Simulation summary

| crystal | symmetry | functional | remark | CBM effective mass [mₑ] |
|---|---|---|---|---|
| Cu₂ZnSiO₄ | C2/m | DFT-r2SCAN | - | 0.54 |
| Ba3Sr3AsP2Br3 | Cm | DFT-r2SCAN | doubtful | 0.48 |
| AlIn3O6 | R3 | DFT (LDA) | - | 0.21 |
| NaCdTeI | R3m | DFT-r2SCAN | - | 0.37 |
| hafnium germanate (HfGeO₄) | Pmmm | MN15-L | - | 0.31 |
| CaMgRb₂I₆ | Pm | rVV10 | - | 0.35 |
| Fr₂CuAgO₄ | Amm2 | PBEsol+U | doubtful | 1.92 |
| ordered ZnSe₀.₁₂₅Te₀.₈₇₅ | P3m1 | DFT (LDA) | - | 0.09 |
| Y3ScS6 | Cm | HSE06+D3(BJ) | doubtful | 0.49 |
| ScZnPO | R3̄m | DFT-PBEsol | - | 0.99 |
| Ag2HgSnS4 | I-42m | r²SCAN+D3(BJ)-ATM | - | 0.07 |
| InAl3Sb2As2 | P3m1 | TASK | - | 0.20 |
| ScBi₃Se₄Te₂ | Cm | r²SCAN+D3(BJ) | - | 0.30 |
| BeCd₃Se₂Te₂ | Fmm2 | DFT-r2SCAN | - | 0.13 |
| Ba3HfSn2O9 | P-3m1 | vdW-DF3-opt1 | - | 0.29 |
| In2Te5 | I4/m | DFT-PBEsol | - | 0.30 |